r2SCAN+rVV10 run on clean GaSb(110), neutral In atom on Ga's site, 1.58 nm² cell finished: average bond length between In in the outermost atomic layer and its host neighbors = 2.78 Å, average In–host bond length for In in the second atomic layer = 2.82 Å, mean In–host bond distance with In in the 3rd atomic layer = 2.78 Å, average indium–host bond distance in the fourth atomic layer = 2.78 Å, average bond length between an In atom in the sixth atomic layer and its host neighbors = 2.78 Å